{"formula": "non-crystalline HfO2 carrying 6.7 fluorine atoms per nm² of surface", "case": "Cl atom (bonded to B, and to Hf of the surface; Cl-B 1.97 Å, Cl-surface Hf 2.62 Å) of intact adsorbed BCl3, coverage 0.84 per nm²", "xc": "HSE06 ΔSCF on r2SCAN+rVV10 geometries", "remark": "not checked against measurements; one small patch, and a learned potential made the glass; the surface is metastable, as it has a lower form", "Cl 2p3/2 binding energy shift relative to Cl bonded to B in gas-phase BCl3 [eV]": -1.75}